Calculated properties

Q: What does r2SCAN give for the 9 O atoms (those within 4 Å of the defect) at interstitial H (charge -1; as H on metal; nearest metals Ga at 1.6 Å, Zn at 3.1 Å, Zn at 3.2 Å, Ga at 3.2 Å and Zn at 3.3 Å) in amorphous InGaZnO4 of low density (5.24 g/cm³) (remark: not checked against measurements; a learned potential made the glass; usually not the lowest form at this charge; without the cell's charged background, about 0.2 eV higher per unit of positive charge)?
A: The average defect-induced change in the initial-state O 1s binding energy of the same atoms is -0.14 eV.

Q: What does r2SCAN give for the 10 O atoms (those within 4 Å of the defect) at an O vacancy (charge 0; the missing O was bonded to 1 Ga and 2 Zn; nearest metals Ga at 1.5 Å, Zn at 1.6 Å, Zn at 2.0 Å, Zn at 3.5 Å and Zn at 3.6 Å) in amorphous In-Ga-Zn oxide (In:Ga:Zn = 1:1:2) (remark: not checked against measurements; a learned potential made the glass)?
A: The average defect-induced change in the initial-state O 1s binding energy of the same atoms is 0.01 eV.